1. nickel iridium selenide (NiIr2Se5) [Cmcm]: r2SCAN+rVV10 Ni-3d N(EF) per eV per Ni atom 1.25, Ir-5d N(EF) per eV per Ir atom 0.47, Se-4p N(EF) per eV per Se atom 0.31
2. hafnium zirconium indium nitride (HfZr2InN) [P4/mmm]: r²SCAN number of 5p electrons per indium atom in filled states 2.4, DOS-weighted average of E − EF over occupied In 5p states -2.82 eV, number of 2p electrons per nitrogen atom in filled states 4.1, DOS-weighted average of E − EF over occupied N 2p states -5.34 eV
3. Pd-Cu-Al compound Pd3Cu3Al2 [Pmmm]: r²SCAN bulk resistivity times mean free path along the axis where the product is largest 18.1 ×10⁻¹⁶ Ω m²
4. lithium manganese fluoride (Li2MnF4) [P4322]: r2SCAN+U shifted to the HSE06 gap direct optical absorption onset E_onset at 1 μm⁻¹ 6.41 eV, computed offset of the absorption onset above the band gap 1.03 eV, direct optical absorption onset E_onset at 10 μm⁻¹ 9.25 eV, direct optical absorption coefficient α at λ = 589 nm 0.00 per μm, photovoltaic efficiency limit of a 0.5 μm film from direct optical transitions 0.0 %
5. Ta-Fe-Ru compound Ta6FeRu5 [Immm]: r²SCAN average Bader charge of Ta 1.12 e, average Bader charge of Fe -0.55 e, average Bader charge of Ru -1.23 e
6. Ba2VOF6 [Cc]: r2SCAN+U density of states effective mass for electrons 7.9 mₑ, CB effective density of states at 300 K 5.5e+20 per cm³, ΔE to next CB (same spin) 0.00 eV, ΔE from CBM to opposite-spin CBM 0.79 eV, mdh* 19 mₑ, effective density of states for holes at T = 300 K 2.1e+21 per cm³
7. SrSn(IO3)6 [R-3]: r²SCAN average Bader charge of Sr 1.73 e, average Bader charge of Sn 2.65 e, average Bader charge of I 2.70 e, average Bader charge of O -1.14 e
8. Ca-Y-Zn compound CaY5Zn6 [Cmmm]: r²SCAN modulus of rigidity (G) 36.1 GPa, E 90.3 GPa, Poisson's ratio 0.25, ρ 5.31 g/cm³, bulk modulus −V(∂P/∂V) 60.3 GPa, universal anisotropy index A^U 0.55
9. Ba6TeSe5 [C2/m]: r2SCAN+rVV10 enthalpy of formation -2.34 eV/atom
10. Sr-La-Pd compound SrLa3Pd8 [R3m]: r²SCAN L* 76, CIELAB a* 3, colour coordinate b* 0.00, C*ab 3
11. Fe3Co2 [I4/mmm]: r²SCAN average volume per atom 11.5 Å³ per atom
12. Sc-Zn-Ga compound Sc3ZnGa [Cmcm]: r²SCAN zz component of the Zn electric-field-gradient tensor in its principal axis system -1.50 ×10²¹ V/m², zinc electric field gradient (EFG) asymmetry parameter 0.03, unsigned quadrupole coupling constant (QCC) of Zn 4.43 MHz, maximum zinc nuclear quadrupole resonance (NQR) frequency 1.33 MHz, zz component of the Ga electric-field-gradient tensor in its principal axis system -0.37 ×10²¹ V/m², gallium electric field gradient (EFG) asymmetry parameter 0.28
13. Li6CuF12 [R-3]: r²SCAN saturation magnetization 0.062 T, spin polarisation P(EF) -100 %
14. Ba2ScSnTe5 [Cmc21]: r2SCAN+rVV10 D(EF) 0.29 per eV per atom
15. RhIBr2 [C2/m]: r2SCAN+rVV10 enthalpy of formation -0.49 eV/atom
16. Ca-Cu-Zn compound CaCu8Zn3 [P3m1]: r²SCAN enthalpy of formation -0.02 eV/atom
17. Zr-Mn-Rh compound Zr4MnRh3 [P4/mmm]: r²SCAN (remark: metallic, and in good metals electrons carry most of the heat) Pugh's ductility index (B/G) 3.37, longitudinal speed of sound 4.81 km/s, shear sound velocity 2.22 km/s, mean sound velocity vm 2.50 km/s, Debye temperature 285 K, theoretical minimum κL 0.75 W/m-K
18. V-W-Cr compound V3WCr2 [P4/mmm]: r²SCAN d ln M/d ln V 5.10, bulk modulus −V(∂P/∂V) 160 GPa
19. herbertsmithite (Cu3Zn(OH)6Cl2): r2SCAN+U enthalpy of formation -1.08 eV/atom
20. Zn6GaAl12 [R-3]: r²SCAN number of 3d electrons per zinc atom in filled states 9.9, DOS-weighted average of E − EF over occupied Zn 3d states -7.97 eV, number of 4s electrons per gallium atom in filled states 1.2, DOS-weighted average of E − EF over occupied Ga 4s states -5.82 eV, number of 4p electrons per gallium atom in filled states 2.1, DOS-weighted average of E − EF over occupied Ga 4p states -4.75 eV
21. Y-Co compound Y2Co [C2/m]: r²SCAN C11 72.6 GPa, C12 33.5 GPa, C13 30.6 GPa, C22 89.8 GPa, C23 35.1 GPa, C33 89.1 GPa
22. C4H16Cl6N2Ti [Pnnm]: r2SCAN+rVV10 enthalpy of formation -0.66 eV/atom
23. CaCo4Si6 [I-42m]: r²SCAN unsigned quadrupole coupling constant (QCC) of Co 41.2 MHz, maximum cobalt nuclear quadrupole resonance (NQR) frequency 8.36 MHz
24. yttrium gold silicide (YAu2Si) [Pnma]: r²SCAN average volume per atom 19.0 Å³ per atom
25. copper iridium sulfide (CuIrS2) [P1]: r²SCAN atomization energy per atom with SOC 4.38 eV/atom
26. Cu3B7O13I [F-43c]: r2SCAN+U number of 3d electrons per copper atom in filled states 9.2, band center ε_3d − E_VBM of occupied Cu states -4.45 eV, number of 2p electrons per boron atom in filled states 1.1, band center ε_2p − E_VBM of occupied B states -6.91 eV, number of 2p electrons per oxygen atom in filled states 4.9, band center ε_2p − E_VBM of occupied O states -4.77 eV
27. iridium indium boride (Ir2InB2) [I4/mmm]: r²SCAN L* 72, CIELAB a* -1, colour coordinate b* 0.00, C*ab 1
28. YbTh(PO4)2 [C2]: r²SCAN dNN(P–O) 1.51 Å, dNN(Th–O) 2.39 Å, dNN(Yb–O) 2.41 Å
29. CaCoGa3 [Pnma]: r²SCAN D(EF) 0.53 per eV per atom
30. K3Mn2Br2Cl5 [I4/mmm]: r2SCAN+U+rVV10 spacing between the uppermost valence band and the next one of like spin 0.00 eV
31. Mg-Ti-Ir compound MgTi3Ir4 [R-3m]: r²SCAN real relative permittivity (n² − k²) at 633 nm 8.1, ε2 at 633 nm 21
32. reedmergnerite (NaSi3BO8): r²SCAN energy offset between the first and second valence bands 0.04 eV